DFT results

N on O's site near the interface of amorphous SiO2 on amorphous InGaZnO4, 1.3 Å into the amorphous InGaZnO4 from interface 1 by r2SCAN (remark: one site in one model; a metastable level in HSE06; the glass itself may hold the carrier; includes a wider rearrangement of the stack; a lower state of another sort isn't counted; an unsure charge correction; the same calculation in HSE06 missed its lab check) => transition level above valence band of amorphous InGaZnO4 (+5/+4) 0.92 eV